Calculated properties

* AlN (000-1) surface, 2×2, Al adatoms, otherwise adsorbate-free, neutral Y atom on Al's site, A = 1.00 nm² per surface cell: HSE06-D3(BJ)//r2SCAN+rVV10 (remark: r2SCAN+rVV10 missed its lab check) segregation energy from the sixth atomic layer to an adatom's place (negative if favourable) -3.01 eV, segregation energy from the sixth atomic layer to the second atomic layer (negative if favourable) -2.47 eV, segregation energy from the sixth atomic layer to the fourth atomic layer (negative if favourable) -0.02 eV